Calculations on the (1-10) triclinic CaAs₂P surface (P-1) with r2SCAN yield a vacuum work function of 4.91 eV. With r2SCAN+rVV10, we obtain for cubic PbTiO3 (Pm-3m) a density ρ of 8.33 g/cm^3, an energy relative to competing phases of 19 meV atom⁻¹ and an E_coh of 5.90 eV per atom. Experimentally, PbTiO3 (tetragonal, P4mm) has a density of 7.94 g/cm³ (calculated from crystal structure). Calculations on La8Hf15CoIr16 (P-4m2) with r2SCAN yield a V/N of 22.1 Å³ per atom. Calculations on tetragonal Sr₂GeO₄ (I4/mmm) with r2SCAN yield a bulk modulus K of 133 GPa. Calculations on triclinic Hf₈Zr₇WO₃₂ (P1) with r2SCAN yield a shear modulus μ of 113 GPa and an elastic modulus (E) of 290 GPa. With r2SCAN for the defects, against the other code's G0W0 band edges, we obtain for cubic La₂Pd₂O₇ (Fd-3m) a p-type pinning level above the G0W0 valence band edge of -0.20 eV and a depth of the n-type pinning level below the G₀W₀ quasiparticle CBM of -0.51 eV. Calculations on the (110) cubic In₂Ru₂O₇ surface (Fd-3m) with r2SCAN yield a γ_surf of 1.49 J/m². Calculations on Y3Fe2Ga3O12 (Ia-3d) with r2SCAN+U yield a shear modulus μ of 85 GPa and an elastic modulus (E) of 220 GPa. With an optimally tuned hybrid with spin-orbit coupling, we obtain for orthorhombic Cu₂GeSe₂S (Cmc2₁) a calculated bandgap of 1.27 eV. Calculations on tetragonal Ti₂Ta₃Mo₄ (I4/mmm) with LDA yield a density ρ of 12.05 g/cm^3, an energy relative to competing phases of 53 meV atom⁻¹ and a DOS at the Fermi level of 1.22 per eV per atom. With r2SCAN+rVV10, we obtain for orthorhombic AgCdAlTe₃ (C222₁) a density ρ of 5.52 g/cm^3, an energy relative to competing phases of 4 meV atom⁻¹ and an E_coh of 3.06 eV per atom. With r2SCAN, against HSE06's band edges, we obtain for a N interstitial defect in tetragonal AgCuHgGeTe₄ (I-4) a donor level below the CBM of 0.09 eV and an energy separation between the deepest defect level and the nearest band edge of 0.09 eV. Calculations on triclinic AgTe₅ (P-1) with r2SCAN+D4 yield a magnetization M of 0.00 μB per atom. Calculations on langasite-type La₃Ga₅HfO₁₄ with an estimate of Ce³⁺'s light (r2SCAN+U ΔSCF and a learned potential's force constants) yield an estimated Stokes shift for trivalent cerium of 0.37 eV and an estimated FWHM of each of the two Ce³⁺ emission bands at 300 K of 241 meV. With r2SCAN, we obtain for triclinic Hf₁₄ZrNbO₃₂ (P1) (remark: the magnetic order is undecided) a magnetization M of 0.02 μB per atom. With r2SCAN, we obtain for the (111) orthorhombic CrB surface (spin polarisation off) a γ_surf of 2.90 J/m².